Calculated properties

| Formula | Symmetry | Functional | Remark | Harmonic average of the effective mass of holes over crystal directions [m0] |
|---|---|---|---|---|
| SrCa2PbTe4 | #10 | r2SCAN-L | doubtful | 0.731 |